Calculated properties

## Ag3In8Ga [Pm-3m]
r2SCAN meta-GGA results
free-carrier plasma energy without interband screening: 6.36 eV
lowest plasmon energy: 10.65 eV
plasmonic FOM (−Re ε/Im ε) at 633 nm: 1.5
solar-weighted absorptance of an optically thick sample: 18 %
visible light transmittance of a 10 nm film: 18 %
interband ε2 averaged over 800–2500 nm: 59

## SrMg2Al2 [I4/mmm]
r2SCAN meta-GGA results
free-carrier plasma energy without interband screening: 4.93 eV
lowest bare plasma energy over all polarisations: 4.67 eV
lowest plasmon energy: 11.31 eV
plasmonic FOM (−Re ε/Im ε) at 633 nm: 0.50
solar-weighted absorptance of an optically thick sample: 40 %
visible light transmittance of a 10 nm film: 31 %

## ScTiCuGa [F-43m]
r2SCAN meta-GGA results
free-carrier plasma energy without interband screening: 1.70 eV
lowest plasmon energy: 14.36 eV
solar-weighted absorptance of an optically thick sample: 48 %
visible light transmittance of a 10 nm film: 36 %
interband ε2 averaged over 800–2500 nm: 35

## Ca2RhZn [P21/m]
r2SCAN meta-GGA results
free-carrier plasma energy without interband screening: 3.61 eV
lowest bare plasma energy over all polarisations: 2.65 eV
lowest plasmon energy: 8.07 eV
plasmonic FOM (−Re ε/Im ε) at 633 nm: 0.34
solar-weighted absorptance of an optically thick sample: 43 %
visible light transmittance of a 10 nm film: 34 %

## Hf5NbRu6 [Immm]
r2SCAN meta-GGA results
free-carrier plasma energy without interband screening: 4.10 eV
lowest bare plasma energy over all polarisations: 3.94 eV
lowest plasmon energy: 12.81 eV
solar-weighted absorptance of an optically thick sample: 46 %
visible light transmittance of a 10 nm film: 19 %
width of the photon-energy range with hyperbolic dispersion: 0.00 eV

## SrCuAl [P4/nmm]
r2SCAN meta-GGA results
free-carrier plasma energy without interband screening: 5.10 eV
lowest bare plasma energy over all polarisations: 3.05 eV
lowest plasmon energy: 11.14 eV
plasmonic FOM (−Re ε/Im ε) at 633 nm: 0.92
solar-weighted absorptance of an optically thick sample: 34 %
visible light transmittance of a 10 nm film: 38 %

## TaNb2Zn [P4/mmm]
r2SCAN meta-GGA results
free-carrier plasma energy without interband screening: 4.83 eV
lowest bare plasma energy over all polarisations: 4.29 eV
lowest plasmon energy: 19.57 eV
plasmonic FOM (−Re ε/Im ε) at 633 nm: 0.12
solar-weighted absorptance of an optically thick sample: 37 %
visible light transmittance of a 10 nm film: 18 %

## Sr2AuAl4Si3 [P-4m2]
r2SCAN meta-GGA results
free-carrier plasma energy without interband screening: 4.20 eV
lowest bare plasma energy over all polarisations: 1.15 eV
lowest plasmon energy: 13.58 eV
solar-weighted absorptance of an optically thick sample: 39 %
visible light transmittance of a 10 nm film: 22 %
width of the photon-energy range with hyperbolic dispersion: 0.60 eV

## Zr2Ir2In [P4/mbm]
r2SCAN meta-GGA results
free-carrier plasma energy without interband screening: 4.24 eV
lowest bare plasma energy over all polarisations: 4.09 eV
lowest plasmon energy: 13.92 eV
solar-weighted absorptance of an optically thick sample: 41 %
visible light transmittance of a 10 nm film: 24 %
width of the photon-energy range with hyperbolic dispersion: 0.00 eV

## La2Au4ZnGa3 [P-4m2]
r2SCAN meta-GGA results
free-carrier plasma energy without interband screening: 4.28 eV
lowest bare plasma energy over all polarisations: 2.99 eV
lowest plasmon energy: 11.45 eV
plasmonic FOM (−Re ε/Im ε) at 633 nm: 0.35
solar-weighted absorptance of an optically thick sample: 37 %
visible light transmittance of a 10 nm film: 30 %

## ScHfAl2 [P4/mmm]
r2SCAN meta-GGA results
free-carrier plasma energy without interband screening: 4.60 eV
lowest bare plasma energy over all polarisations: 4.19 eV
lowest plasmon energy: 15.78 eV
solar-weighted absorptance of an optically thick sample: 43 %
visible light transmittance of a 10 nm film: 25 %
width of the photon-energy range with hyperbolic dispersion: 0.00 eV

## Ti5Sb [P-62m]
r2SCAN meta-GGA results
free-carrier plasma energy without interband screening: 2.66 eV
lowest bare plasma energy over all polarisations: 2.31 eV
lowest plasmon energy: 17.89 eV
solar-weighted absorptance of an optically thick sample: 41 %
visible light transmittance of a 10 nm film: 18 %
width of the photon-energy range with hyperbolic dispersion: 0.00 eV